Calculated properties

With B3LYP-D4/C-PCM, we obtain for the first intermediate in the aqueous cleavage of the In-N bond of In(OH)F(H2O)-NHIn(OH)2(H2O) (a cluster model of InN) by HF2⁻ (3 further explicit waters, etchant at 1 mol/L, a path on which the metal first binds the new group; at this point: with the bond whole and a new group other than water on the metal) a r(In–N_leaving) of 2.223 Å.
With PBE0-D3(BJ), we obtain for gaseous In(triaz) (triaz: 1,3-diisopropyltriazenido) a d(In-N), centre to ligand of 2.354 Å, an intrinsic atomic orbital partial charge on the central indium of 0.33 e and a QTAIM charge on the central In of 0.66 e.
Calculations on gaseous In(NMe2)3⁻ (doublet, anion of: tris(dimethylamido)indium) with ωB97X-D3(BJ) yield a distance from the indium centre to a ligand nitrogen atom of 2.128 Å and a N–In–N valence angle of 105 °.
With PBE0-D3(BJ), we obtain for gaseous In(iPr-fmd)3 (iPr-fmd: N,N'-diisopropylformamidinato) a d(In-N), centre to ligand of 2.261 Å, an intrinsic atomic orbital partial charge on the central indium of 1.00 e and a QTAIM charge on the central In of 1.82 e.